When CuRhS₂ (R3m) is calculated with r²SCAN, the mh (∥ ab) is 2.1 m_e and the c-axis hole mass mh,c is 2.1 m_e.

When Cu₂GaAlTe₄ (I4̄2m) is calculated with r²SCAN+rVV10, the mh (∥ ab) is 0.42 m_e and the c-axis hole mass mh,c is 0.51 m_e.